Computed values

[PBEsol] orthorhombic ordered Mg0.75Cd0.25As2 (C222): hole mass (harmonic mean over directions) = 0.229 m_e, shear modulus (Hill average) = 16.84 GPa, Young's modulus (Hill average) = 44.57 GPa, highest zone-centre vibration of the computed cell = 298.2 cm⁻¹, energy of mixing from CdAs2 and MgAs2 in the I4122 structure = -0.001 meV/atom, Poisson's ratio (Hill average) = 0.324
[r²SCAN] tetragonal YGa4N5 (I4/m): hole mass (harmonic mean over directions) = 0.458 m_e
[LDA] trigonal Ba3O2Te (P-3m1): hole mass (harmonic mean over directions) = 0.525 m_e
[PBEsol] tetragonal K2SbO3F (I4mm): hole mass (harmonic mean over directions) = 1.296 m_e, shear modulus (Hill average) = 38.06 GPa, Young's modulus (Hill average) = 96.63 GPa, elastic constant C11 = 181.3 GPa, elastic constant C12 = 37.24 GPa